First-principles data

We ran PBEsol ΔSCF on r2SCAN geometries on Cl_O in bixbyite In2O3 (charge +1, atom: O with 4 In at 2.08 to 2.24 Å, 4.3 Å from the defect) (remark: such values missed their lab check) and found that its O 1s XPS chemical shift relative to the defect-free host is 0.61 eV. When an O atom (of a hydroxyl; neighbours Zn at 2.01 Å (which has 4 O), Ga at 2.03 Å (4 O); H at 0.984 Å; 0.98 Å from the defect) at interstitial H (charge -1; as a hydroxyl; nearest metals Zn at 2.6 Å, Ga at 2.6 Å, Ga at 2.7 Å, In at 3.3 Å and In at 3.3 Å) in non-crystalline In–Ga–Zn oxide with [In]:[Ga]:[Zn] = 1:3:2 is calculated with r2SCAN ΔSCF (remark: a learned potential made the glass; metals trap two of the electrons, and in HSE06 such forms are almost never as stable as charge +1; without the cell's charged background, about 0.2 eV higher per unit of positive charge), the oxygen 1s core-level binding energy minus its mean value in the film without defects is 0.94 eV. We ran PBEsol ΔSCF on r2SCAN+rVV10 geometries on an O atom (bonded to H and C, and to Ta of the surface; donating an H bond to O) of intact adsorbed acetylacetone (enol) on bare cubic TaN(100), distorted (coverage 0.65 per nm²) (remark: not checked against measurements; the thin slab distorts; the surface is metastable, as it has a lower form; the slab is probably too thin, so it may be 0.4 eV off; at best metastable, as a reacted form is lower) and found that its core-level O 1s binding-energy shift (relative to O bonded to H and C in gaseous Hacac, after adding the adsorbate-free surface's work function) is -2.11 eV. When an O atom (of a hydroxyl; neighbours Ga at 1.93 Å (which has 4 O), Ga at 2.05 Å (5 O), In at 2.57 Å (5 O); H at 0.982 Å; 0.98 Å from the defect) at interstitial H (charge +1; as a hydroxyl; nearest metals Ga at 2.3 Å, Ga at 2.5 Å, In at 3.2 Å, Ga at 3.4 Å and In at 3.5 Å) in a-InGaZnO4 (cooling rate 270 K/ps) is calculated with LAK ΔSCF on r2SCAN geometries (remark: a learned potential made the glass; includes a lasting rearrangement of the glass; without the cell's charged background, about 0.2 eV higher per unit of positive charge), the oxygen 1s core-level binding energy minus its mean value in the film without defects is 2.60 eV.